Simulation summary

DFT (PBEsol) run on Se₃Sr₄Te (I4/mmm, tetragonal) finished: stiffness matrix element C33 = 102.4 GPa, stiffness matrix element C44 = 19.22 GPa, highest Gamma-point phonon wavenumber of the calculated cell = 168.0 cm-1, Poisson's ratio (Hill) = 0.240, longitudinal sound speed in the polycrystalline material = 4.078 km s⁻¹, polycrystalline transverse sound velocity = 2.384 km s⁻¹
hybrid DFT (HSE06) run on AlH₆Pr (R3̄m, rhombohedral) finished: total magnetic moment per atom = 0.25 μB/atom